Simulation summary

gaseous AlF3(SMe2), name: (dimethyl sulfide)trifluoroaluminium / G0W0@ωB97X-D3(BJ)//ωB97X-D3(BJ) (remark: not checked against measurements) / binding energy of occupied level 8 (counted from the highest, with levels of like energy grouped) 15.6 eV / binding energy of occupied level 9 (counted from the highest, with levels of like energy grouped) 15.8 eV / binding energy of occupied level 10 (counted from the highest, with levels of like energy grouped) 16.1 eV / binding energy of occupied level 11 (counted from the highest, with levels of like energy grouped) 16.6 eV / binding energy of occupied level 12 (counted from the highest, with levels of like energy grouped) 16.7 eV / binding energy of occupied level 13 (counted from the highest, with levels of like energy grouped) 17.1 eV
gaseous AlMe2(OPh), name: dimethyl(phenoxo)aluminium / G0W0@ωB97X-D3(BJ)//ωB97X-D3(BJ) (remark: not checked against measurements) / binding energy of occupied level 8 (counted from the highest, with levels of like energy grouped) 12.8 eV / binding energy of occupied level 9 (counted from the highest, with levels of like energy grouped) 13.8 eV / binding energy of occupied level 10 (counted from the highest, with levels of like energy grouped) 14.1 eV / binding energy of occupied level 11 (counted from the highest, with levels of like energy grouped) 14.1 eV / binding energy of occupied level 12 (counted from the highest, with levels of like energy grouped) 14.3 eV / binding energy of occupied level 13 (counted from the highest, with levels of like energy grouped) 14.9 eV